Simulation summary

YPd2Ga in Pnma, (110) surface by r²SCAN → surface energy γ 1.32 J/m2
ZrNi4Ge2 in P42/mnm, (210) surface, no spin by r²SCAN → surface energy γ 1.91 J/m2
Ba2OTe in P4/nmm by r²SCAN → formation enthalpy -2.49 eV/atom
(110) half-Heusler LuPtSb surface by r²SCAN+rVV10 → surface energy γ 1.53 J/m2
(100) BRh3Sc surface in Pm-3m by RPA, on RPBE's structures → CO adsorption energy E_ads calculated within the random-phase approximation (RPA) -1.72 eV
Zr7N8 in P-1 by r²SCAN+rVV10 → crystal elongation from the Wulff construction 1.02, flatness of the minimum-surface-energy crystal shape 1.04, Wulff area fraction of the main facet family 28.4 %, surface energy weighted by Wulff facet area fractions 1.75 J/m2, energy of formation for a particle 5 nanometres in size -1.760 eV/atom, sphericity of the Wulff shape 0.84
(10-14) Ni3Si4 surface in R-3m by r²SCAN → E_ads(N) from r2SCAN -0.49 eV
(100) calcium thiocyanate surface in C2/c by r²SCAN → CBM depth below vacuum (semi-local functional) 2.97 eV, semi-local DFT ionization potential (IP) 6.83 eV
orthorhombic dicesium molybdate by HSE06 → calculated smallest direct band-gap energy Eg,dir 6.30 eV, calculated band gap including spin-orbit coupling 6.30 eV, density 4.19 g/cm^3, decomposition energy ΔEd (compound minus competing phases) -184 meV atom⁻¹ [measured: density = 4.38 g/cm³ (orthorhombic, 298 K)]
BiPSr3 in P2_1/c by HSE06 → calculated E_gap 0.94 eV
Be16STe31Zn16 in Imm2 by HSEsol → V/N 24.5 Å³/atom
Ag2Ca6Hg in Immm by r²SCAN → formation enthalpy -0.28 eV/atom
Hf15O32Sn in P1 by HSE06 → calculated band gap including spin-orbit coupling 5.31 eV
C2K2O6Sr in R-3m by HSE06 → calculated smallest direct band-gap energy Eg,dir 5.79 eV, calculated band gap including spin-orbit coupling 5.79 eV
(107) AgZr2 surface in I4/mmm by r²SCAN+rVV10 → E_vac − EF 3.77 eV
GaLa2Ni in P2_1/m, F interstitial (F(i)) by r²SCAN → F–host binding energy for a single guest atom 5.00 eV, ΔV_rel(F_i) 9.7 Å^3, change in total magnetization of the cell upon insertion of one F atom 0.00 μ_B